First-principles data

With r2SCAN+SOC, we obtain for the (11$\bar{2}$0) facet of BaLaAu$_4$ intermetallic (P6/mmm) (7.1 Å thick film) a calculated band-gap energy of 0.00 eV. With DFT-PBEsol, we obtain for Cd3HgSe3S (Amm2) a B$_0$ of 54 GPa. Calculations on V$_\text{S}^{0}$ (site 3 of 6) in a sheet of TaSn$_3$S$_6$Se$_2$ (calculated in a cell of 36 atoms) with DFT-PBEsol yield a work function Φ of 5.02 eV. Calculations on the cadmium mercury telluride CdHg$_2$Te$_3$ (Cmc2$_1$) with Stillinger-Weber (force field) yield a Voigt–Reuss–Hill shear modulus of 16.14 GPa, an aggregate Young's modulus Y (VRH) of 42.96 GPa, a highest Γ-point phonon frequency of the simulation cell of 192.0 cm^-1, a CdTe–HgTe mixing energy (P63mc endmembers as reference) of 0.009 meV per atom, an isotropic Poisson ratio (VRH) of 0.331 and an aggregate compressional wave velocity V$_P$ of 2.951 km s⁻¹. Calculations on V$_\text{C}^{0}$ (site 2 of 3) in carborundum (SiC) (Imm2) (calculated in a cell of 30 atoms) with DFT-PBEsol yield a DOS near E$_F$ (about ±0.4 eV) of 0.157 states/eV per atom. With DFT-r2SCAN, we obtain for a neutral Zn-on-Bi antisite in Pd9ZnBi2 (P4/mmm) (24-atom cell) an avg. 1NN radial relaxation around the defect (+ outward, − inward) of -0.060 Å and a largest displacement of a host atom of 0.135 Å. With PET-OMat-S (machine-learned potential), we obtain for Br$_\text{S}$ (next to 2 Ba, 3 K and 1 Th) in potassium barium thorium sulfide K$_2$BaThS$_4$ (P2/m) (substituted fraction x = 1/16) an energy of substitution of 0.02 eV. Calculations on BaCdOS(11$\bar{2}$0) surface (P6$_3$mc) (10.4 Å thick film) with DFT-r2SCAN yield a specific surface energy of 0.58 J/m².